Al2Si2AsP (space group Cm) was studied in SOGGA (remark: doubtful: it includes the strain energy of another functional's geometry), where its mixing energy relative to AlSiP and AlSiAs in the P3m1 structure equals 1.098 meV per atom. Within OFR2, In3Au4Sn (space group Im-3m) (in the unit cell of Mg3Au4Sn) is found to have a DOS within ~0.2 eV of EF of 0.369 states/eV per atom.